Formula & Symmetry & Functional & Result \\
\hline
Fr$_2$LiScF$_6$ & Fm$\bar{3}$m & DFT (r2SCAN) & minimum Sc–F interatomic distance 2.05 Å; minimum Li–F interatomic distance 2.36 Å; minimum Fr–F interatomic distance 3.12 Å \\
Rb$_3$PaNp$_2$S$_6$ & C2/m & r²SCAN+rVV10 & minimum Pa–S interatomic distance 2.77 Å; minimum Np–S interatomic distance 2.83 Å; minimum Rb–S interatomic distance 3.29 Å \\
C11H10CuN4O5 & P-1 & r²SCAN+rVV10 & minimum O–H interatomic distance 0.98 Å; minimum N–H interatomic distance 1.02 Å; minimum C–H interatomic distance 1.08 Å; minimum C–O interatomic distance 1.23 Å; minimum C–N interatomic distance 1.33 Å; minimum Cu–N interatomic distance 1.91 Å \\
C$_{13}$H$_8$Co$_2$MoO$_7$ & P$\bar{1}$ & r²SCAN+rVV10 & minimum H–C interatomic distance 1.08 Å; minimum C–O interatomic distance 1.14 Å; closest C–C contact distance 1.41 Å; minimum Co–C interatomic distance 1.74 Å; minimum Mo–C interatomic distance 2.04 Å \\
Ru$_3$Rh$_6$Pt$_2$ & P$\bar{1}$ & DFT (r2SCAN) & closest Ru–Ru contact distance 2.60 Å; minimum Ru–Rh interatomic distance 2.63 Å; closest Rh–Rh contact distance 2.66 Å; minimum Rh–Pt interatomic distance 2.69 Å \\
Tl$_2$BaS$_2$ & R$\bar{3}$m & r²SCAN+rVV10 & minimum Tl–S interatomic distance 2.98 Å; minimum Ba–S interatomic distance 3.14 Å \\
BaAg$_3$Te$_3$ & P6$_3$/m & r²SCAN+rVV10 & minimum Ag–Te interatomic distance 2.80 Å; minimum Ag–Ba interatomic distance 3.60 Å \\
Fe$_2$Ni$_5$Zn & I4/mmm & DFT (r2SCAN) & minimum Fe–Ni interatomic distance 2.47 Å; closest Ni–Ni contact distance 2.50 Å; minimum Ni–Zn interatomic distance 2.50 Å \\